DFT results

crystal & space group & system & method & remark & result \\
\hline
orthorhombic IrSi (iridium monosilicide) & No. 62 & Mn dissolved, rich limits set by the pure elements or spontaneous vacancies, ignoring other compounds & RPBE on r2SCAN geometries & the same calculation in r2SCAN missed its lab check & equilibrium activation energy of diffusion by Ir vacancies, from its most stable site (Ir-rich) 4.06 eV; equilibrium activation energy of diffusion by Ir vacancies, from its most stable site (Si-rich) 2.74 eV \\
tetragonal IrO$_2$ (iridium(IV) oxide) & No. 136 & Pd dissolved, rich limits set by the pure elements or spontaneous vacancies, ignoring other compounds & DFT-r2SCAN & this method missed its lab check; this route is in doubt & equilibrium activation energy of diffusion by Ir vacancies, from its most stable site (Ir-rich) 8.38 eV; equilibrium activation energy of diffusion by Ir vacancies, from its most stable site (O-rich) 5.53 eV \\